Simulation summary

| Formula | System | Method | Remark | Result |
|---|---|---|---|---|
| the reaction Al(Me-amd)(C2H5)2* → Al(Me-amd)(C2H5)* + C2H5* on Al/Ni-terminated NiAl(110) | Me-amd: N,N'-dimethylacetamidinate | harmonic transition-state theory on rev-vdW-DF2 | this method missed its lab check on barriers | 200 °C forward rate constant, log10(k/s⁻¹) 11.0; 300 °C forward rate constant, log10(k/s⁻¹) 11.5; 400 °C forward rate constant, log10(k/s⁻¹) 11.7; log10 k_b (s⁻¹ per site, unit coverages) at 300 °C 9.1; reactive sticking coefficient at 300 °C (log10) 0.0 |
| splitting of Si(CH₃)₂* into co-products SiCH₃* and CH₃* on the (111) face of iridium | - | harmonic transition-state theory on RPBE//rev-vdW-DF2 | - | 200 °C forward rate constant, log10(k/s⁻¹) 8.3; 300 °C forward rate constant, log10(k/s⁻¹) 8.9; 400 °C forward rate constant, log10(k/s⁻¹) 9.4; log10 k_b (s⁻¹ per site, unit coverages) at 300 °C 5.6 |
| dissociation AlBr* → Al* + Br* on Al/Sc-terminated Al₃Sc(111) | - | harmonic transition-state theory on r2SCAN+rVV10//rev-vdW-DF2 | the same calculation in rev-vdW-DF2 missed its lab check on barriers | 200 °C forward rate constant, log10(k/s⁻¹) 9.1; 300 °C forward rate constant, log10(k/s⁻¹) 9.7; 400 °C forward rate constant, log10(k/s⁻¹) 10.1; log10 k_b (s⁻¹ per site, unit coverages) at 300 °C 8.9; reactive sticking coefficient at 300 °C (log10) 0.0 |
| the reaction CHNH2* → NH2* + CH* on Si/Ti-terminated C54-TiSi2(131) (axes a < b < c) | - | harmonic transition-state theory on rev-vdW-DF2 | this method missed its lab check on barriers | 200 °C forward rate constant, log10(k/s⁻¹) 5.8; 300 °C forward rate constant, log10(k/s⁻¹) 7.2; 400 °C forward rate constant, log10(k/s⁻¹) 8.2; log10 k_b (s⁻¹ per site, unit coverages) at 300 °C 0.7 |
| fragmentation of surface-bound SiCl₂N(CH₃)₂ into N(CH₃)₂ and SiCl₂ adsorbates on ZrSi₂(021) (Si as the terminating layer, unit cell edges c < a < b) | - | harmonic transition-state theory on RPBE//rev-vdW-DF2 | - | 200 °C forward rate constant, log10(k/s⁻¹) 5.1; 300 °C forward rate constant, log10(k/s⁻¹) 6.4; 400 °C forward rate constant, log10(k/s⁻¹) 7.3; log10 k_b (s⁻¹ per site, unit coverages) at 300 °C 3.2 |
| elementary step MoO(NH₂)Cl₄* + H* → MoO(NH₂)Cl₃* + HCl* on β-Mo₂N(001) with mixed Mo/N termination | - | harmonic transition-state theory on r2SCAN+rVV10//rev-vdW-DF2 | the same calculation in rev-vdW-DF2 missed its lab check on barriers; may include the slab's own magnetism; a much lower path may exist; only an estimate, as no saddle converged | log10 of the forward rate coefficient in s⁻¹ per surface site at 200 °C, for unit coverages of the reactants -1.7; log10 of the forward rate coefficient in s⁻¹ per surface site at 300 °C, for unit coverages of the reactants 1.1; log10 of the forward rate coefficient in s⁻¹ per surface site at 400 °C, for unit coverages of the reactants 3.1 |
| the reaction CNH2* → CNH* + H* on N-terminated ε-TaN(10-11) | - | harmonic transition-state theory on optB88-vdW//rev-vdW-DF2 | the same calculation in rev-vdW-DF2 missed its lab check on barriers | 200 °C forward rate constant, log10(k/s⁻¹) 2.0; 300 °C forward rate constant, log10(k/s⁻¹) 3.9; 400 °C forward rate constant, log10(k/s⁻¹) 5.2; log10 k_b (s⁻¹ per site, unit coverages) at 300 °C -3.9 |
| RuH₂* dissociation to RuH* + H* at the (0001) surface of ruthenium | - | harmonic transition-state theory on r2SCAN+rVV10//rev-vdW-DF2 | the same calculation in rev-vdW-DF2 missed its lab check on barriers | 200 °C forward rate constant, log10(k/s⁻¹) 11.9; 300 °C forward rate constant, log10(k/s⁻¹) 12.1; 400 °C forward rate constant, log10(k/s⁻¹) 12.2; log10 k_b (s⁻¹ per site, unit coverages) at 300 °C 11.1 |
| dissociation of adsorbed SiClN(CH₃)₂ into SiN(CH₃)₂* and Cl* on Si-terminated t-WSi₂(112) (tetragonal) | - | harmonic transition-state theory on RPBE//rev-vdW-DF2 | - | 200 °C forward rate constant, log10(k/s⁻¹) 8.6; 300 °C forward rate constant, log10(k/s⁻¹) 9.3; 400 °C forward rate constant, log10(k/s⁻¹) 9.8; log10 k_b (s⁻¹ per site, unit coverages) at 300 °C 6.2 |
| MoOI₄* → MoI₄* + O* on the Si-terminated Mo₃Si(110) surface | - | harmonic transition-state theory on RPBE//rev-vdW-DF2 | - | 200 °C forward rate constant, log10(k/s⁻¹) 7.3; 300 °C forward rate constant, log10(k/s⁻¹) 8.3; 400 °C forward rate constant, log10(k/s⁻¹) 9.0; log10 k_b (s⁻¹ per site, unit coverages) at 300 °C 5.4; reactive sticking coefficient at 300 °C (log10) 0.0 |
| the reaction Rh(C2H4)2(acac)* + O* → Rh(C2H4)2* + CH3C(O)2CHC(CH3)O* on Rh(111) | acac: acetylacetonate | harmonic transition-state theory on optB88-vdW//rev-vdW-DF2 | the same calculation in rev-vdW-DF2 missed its lab check on barriers; only an estimate, as no saddle converged | log10 of the forward rate coefficient in s⁻¹ per surface site at 200 °C, for unit coverages of the reactants -2.2; log10 of the forward rate coefficient in s⁻¹ per surface site at 300 °C, for unit coverages of the reactants 0.7; log10 of the forward rate coefficient in s⁻¹ per surface site at 400 °C, for unit coverages of the reactants 2.7; log10 k_b (s⁻¹ per site, unit coverages) at 300 °C 6.8 |
| the reaction SiHCH2CHCH2* → CH2CHCH2* + SiH* on Si-terminated IrSi(011) (axes b < a < c) | - | harmonic transition-state theory on RPBE//rev-vdW-DF2 | - | 200 °C forward rate constant, log10(k/s⁻¹) 11.1; 300 °C forward rate constant, log10(k/s⁻¹) 11.7; 400 °C forward rate constant, log10(k/s⁻¹) 12.1; log10 k_b (s⁻¹ per site, unit coverages) at 300 °C 9.9 |
| the reaction AlH2Br* → AlHBr* + H* on Al-terminated γ-TiAl(110) | - | harmonic transition-state theory on optB88-vdW//rev-vdW-DF2 | the same calculation in rev-vdW-DF2 missed its lab check on barriers; a bond is so stretched that an adsorbate may be little more than its pieces | 200 °C forward rate constant, log10(k/s⁻¹) 11.4; 300 °C forward rate constant, log10(k/s⁻¹) 11.6; 400 °C forward rate constant, log10(k/s⁻¹) 11.8 |
| Al(CH₃)* → Al* + CH₃* on Cu(111) | - | harmonic transition-state theory on RPBE//rev-vdW-DF2 | - | 200 °C forward rate constant, log10(k/s⁻¹) -6.4; 300 °C forward rate constant, log10(k/s⁻¹) -3.1; 400 °C forward rate constant, log10(k/s⁻¹) -0.8; log10 k_b (s⁻¹ per site, unit coverages) at 300 °C 11.7 |
| the reaction SiBrCl* → SiBr* + Cl* on Si-terminated TaSi2(10-12) | - | harmonic transition-state theory on RPBE//rev-vdW-DF2 | the saddle is mainly another motion than the bond's breaking | 200 °C forward rate constant, log10(k/s⁻¹) 9.2; 300 °C forward rate constant, log10(k/s⁻¹) 9.7; 400 °C forward rate constant, log10(k/s⁻¹) 10.1; log10 k_b (s⁻¹ per site, unit coverages) at 300 °C 5.2 |
| surface reaction CH₃NCH_ads → CH₃N_ads + CH_ads on Al₃Ti(110), Al termination | - | harmonic transition-state theory on optB88-vdW//rev-vdW-DF2 | the same calculation in rev-vdW-DF2 missed its lab check on barriers | 200 °C forward rate constant, log10(k/s⁻¹) 8.0; 300 °C forward rate constant, log10(k/s⁻¹) 9.0; 400 °C forward rate constant, log10(k/s⁻¹) 9.6; log10 k_b (s⁻¹ per site, unit coverages) at 300 °C -1.1 |
| surface reaction SiI₂_ads → SiI_ads + I_ads on CoSi(100), Co/Si termination | - | harmonic transition-state theory on rev-vdW-DF2 | this method missed its lab check on barriers | 200 °C forward rate constant, log10(k/s⁻¹) 10.7; 300 °C forward rate constant, log10(k/s⁻¹) 11.0; 400 °C forward rate constant, log10(k/s⁻¹) 11.2; log10 k_b (s⁻¹ per site, unit coverages) at 300 °C 11.3; reactive sticking coefficient at 300 °C (log10) 0.0 |
| reaction AlCpCl* → Al(Cp)* + Cl* on Al/Ir-terminated IrAl(110) | - | harmonic transition-state theory on RPBE//rev-vdW-DF2 | - | 200 °C forward rate constant, log10(k/s⁻¹) 6.2; 300 °C forward rate constant, log10(k/s⁻¹) 7.7; 400 °C forward rate constant, log10(k/s⁻¹) 8.8; log10 k_b (s⁻¹ per site, unit coverages) at 300 °C 8.7 |
| dissociation of adsorbed CH₃CH₂CH₂C to adsorbed CH₃CH₂CHC and H on Sc/Si-terminated ScSi(010) (unit cell with c < a < b) | - | harmonic transition-state theory on optB88-vdW//rev-vdW-DF2 | the same calculation in rev-vdW-DF2 missed its lab check on barriers; the program warned about an electronic state | 200 °C forward rate constant, log10(k/s⁻¹) 7.1; 300 °C forward rate constant, log10(k/s⁻¹) 8.1; 400 °C forward rate constant, log10(k/s⁻¹) 8.9; log10 k_b (s⁻¹ per site, unit coverages) at 300 °C 5.6 |
| reaction C6H6* → CHCHCHCHCHCH* on Mo(110) | - | harmonic transition-state theory on r2SCAN+rVV10//rev-vdW-DF2 | the same calculation in rev-vdW-DF2 missed its lab check on barriers | 200 °C forward rate constant, log10(k/s⁻¹) 2.1; 300 °C forward rate constant, log10(k/s⁻¹) 4.0; 400 °C forward rate constant, log10(k/s⁻¹) 5.3; log10 k_r (s⁻¹) for the reverse reaction at 300 °C 0.2; reactive sticking coefficient at 300 °C (log10) 0.0 |
| reaction Ru(acac)2(CO)2* → Ru(acac)2(CO)* + CO* on Ru/Si-terminated CsCl-type RuSi(110) | acac: acetylacetonate | harmonic transition-state theory on r2SCAN+rVV10//rev-vdW-DF2 | the same calculation in rev-vdW-DF2 missed its lab check on barriers | 200 °C forward rate constant, log10(k/s⁻¹) 10.1; 300 °C forward rate constant, log10(k/s⁻¹) 10.5; 400 °C forward rate constant, log10(k/s⁻¹) 10.8; log10 k_b (s⁻¹ per site, unit coverages) at 300 °C -3.6; reactive sticking coefficient at 300 °C (log10) -0.3 |
| SiCl₃CH₂CHCH₂* → SiCl₂CH₂CHCH₂* + Cl* on the Si-terminated CoSi₂(111) surface | - | harmonic transition-state theory on RPBE//rev-vdW-DF2 | the reactant is unbound in this method, so this means little | 200 °C forward rate constant, log10(k/s⁻¹) -0.4; 300 °C forward rate constant, log10(k/s⁻¹) 1.8; 400 °C forward rate constant, log10(k/s⁻¹) 3.4 |
| dissociation step *SiHCH₃ → *CH₃ + *SiH on the (111) facet of NiSi terminated by both Ni and Si | - | harmonic transition-state theory on r2SCAN+rVV10//rev-vdW-DF2 | the same calculation in rev-vdW-DF2 missed its lab check on barriers | 200 °C forward rate constant, log10(k/s⁻¹) 3.2; 300 °C forward rate constant, log10(k/s⁻¹) 4.8; 400 °C forward rate constant, log10(k/s⁻¹) 5.9; log10 k_b (s⁻¹ per site, unit coverages) at 300 °C -5.2 |
| BBB* → B2* + B* on the Al-terminated RuAl(100) surface | - | harmonic transition-state theory on rev-vdW-DF2 | this method missed its lab check on barriers; the saddle has no imaginary mode on a rigid slab | 200 °C forward rate constant, log10(k/s⁻¹) -7.1; 300 °C forward rate constant, log10(k/s⁻¹) -3.6; 400 °C forward rate constant, log10(k/s⁻¹) -1.2; log10 k_b (s⁻¹ per site, unit coverages) at 300 °C 12.6 |
| the reaction TiCp2* → Ti(cyclo[CCHCHCHCH])(Cp)* + H* on N/Ti-terminated TiN(100) | - | harmonic transition-state theory on r2SCAN+rVV10//rev-vdW-DF2 | the same calculation in rev-vdW-DF2 missed its lab check on barriers | 200 °C forward rate constant, log10(k/s⁻¹) 7.1; 300 °C forward rate constant, log10(k/s⁻¹) 8.1; 400 °C forward rate constant, log10(k/s⁻¹) 8.8; log10 k_b (s⁻¹ per site, unit coverages) at 300 °C 7.3 |
| TaBr_ads + H_ads -> Ta_ads + HBr_ads on Al₃Ta(110) (Al-terminated) | - | harmonic transition-state theory on optB88-vdW//rev-vdW-DF2 | the same calculation in rev-vdW-DF2 missed its lab check on barriers; a lower minimum lies just before the saddle | log10 of the forward rate coefficient in s⁻¹ per surface site at 200 °C, for unit coverages of the reactants -9.0; log10 of the forward rate coefficient in s⁻¹ per surface site at 300 °C, for unit coverages of the reactants -5.1; log10 of the forward rate coefficient in s⁻¹ per surface site at 400 °C, for unit coverages of the reactants -2.4 |
| the reaction SiBr3CH3* → SiBr2CH3* + Br* on Si-terminated tetragonal MoSi2(112) | - | harmonic transition-state theory on r2SCAN+rVV10//rev-vdW-DF2 | the same calculation in rev-vdW-DF2 missed its lab check on barriers | 200 °C forward rate constant, log10(k/s⁻¹) 5.2; 300 °C forward rate constant, log10(k/s⁻¹) 6.5; 400 °C forward rate constant, log10(k/s⁻¹) 7.4; log10 k_b (s⁻¹ per site, unit coverages) at 300 °C -7.1; reactive sticking coefficient at 300 °C (log10) -5.9 |
| reaction Cu(dmap)2* → Cu(dmap)* + dmap* on Al-terminated θ-CuAl2(001) precovered with 3.8 CH3 per nm² | 1.83 nm² cell, dmap: 1-dimethylamino-2-propoxide | harmonic transition-state theory on optB88-vdW//rev-vdW-DF2 | the same calculation in rev-vdW-DF2 missed its lab check on clean surfaces' barriers; the surface itself rearranges; the layer rearranges into a higher form than its reference, and a lower one may exist; the saddle has no imaginary mode on a rigid slab; the search may have missed a lower arrangement of the layer; may be too fast, as any rise to the separated fragments isn't counted | 200 °C forward rate constant, log10(k/s⁻¹) 12.4; 300 °C forward rate constant, log10(k/s⁻¹) 12.4; 400 °C forward rate constant, log10(k/s⁻¹) 12.4 |
| the reaction Rh(acac)2* + H* → Rh(acac)* + Hacac* on Al/Rh-terminated RhAl(110) | Hacac: acetylacetone (enol), acac: acetylacetonate | harmonic transition-state theory on r2SCAN+rVV10//rev-vdW-DF2 | the same calculation in rev-vdW-DF2 missed its lab check on barriers; the barrier may be far too high, as the path may not begin at the reactant's lowest pose; only an estimate, as no saddle converged | log10 of the forward rate coefficient in s⁻¹ per surface site at 200 °C, for unit coverages of the reactants -6.4; log10 of the forward rate coefficient in s⁻¹ per surface site at 300 °C, for unit coverages of the reactants -2.9; log10 of the forward rate coefficient in s⁻¹ per surface site at 400 °C, for unit coverages of the reactants -0.5; log10 k_b (s⁻¹ per site, unit coverages) at 300 °C 1.7 |
| detachment of PF₃ from surface-bound Co(PF₃), with both PF₃ and Co staying adsorbed, on Co(0001) | - | harmonic transition-state theory on rev-vdW-DF2 | this method missed its lab check on barriers; a bond is so stretched that an adsorbate may be little more than its pieces; a ligand is bound by another atom than usual; no saddle, as the path falls straight to the products | 200 °C forward rate constant, log10(k/s⁻¹) 12.6; 300 °C forward rate constant, log10(k/s⁻¹) 12.5; 400 °C forward rate constant, log10(k/s⁻¹) 12.5 |
| surface reaction CHCC_ads → CH_ads + C2_ads on NbSi₂(10-12), Si termination | - | harmonic transition-state theory on optB88-vdW//rev-vdW-DF2 | the same calculation in rev-vdW-DF2 missed its lab check on barriers; the surface itself rearranges | 200 °C forward rate constant, log10(k/s⁻¹) -1.7; 300 °C forward rate constant, log10(k/s⁻¹) 0.8; 400 °C forward rate constant, log10(k/s⁻¹) 2.6 |